Simulation summary

Cu3Au-type Pt3In, Ga substituting for Pt, on 1 of 24 sublattice sites | SevenNet-l3i5 (machine-learned potential) | substitution energy E_sub -0.6 eV
Sb2STe2 (space group P2/m, #10) | r2SCAN+D3(BJ) (remark: doubtful: the gap is so narrow that the bands may be inverted) | hole conductivity effective mass (directional harmonic mean) 0.236 m₀
Ta2W2S7Se (space group Cm, #8) | r2SCAN+D3(BJ) | lattice parameter along the a axis 15.50 Å | cell length b 3.259 Å | lattice constant c 11.30 Å
Pt2GaSi (space group P21/m, #11) | PBEsol | mean atomic volume 15 A^3/atom
ordered AlAs0.8Sb0.2 (space group Imm2, #44), neutral As-site vacancy (site 1 of 2), 30 atoms per supercell, pure elements as reference | r2SCAN+rVV10 | formation energy E_f 4.3 eV
MgCdSe2 (space group Cm), (010) surface, 8.5 Å film | HSE06 | surface energy 0.4 J/m^2
CaAu2Al (space group Pnma, #62) | HSE06 | electronic density of states near the Fermi level (within about 0.4 eV) 0.274 states/eV per atom
In2GaBNP3 (space group P1, #1) | PBEsol | bulk elastic modulus 102 GPa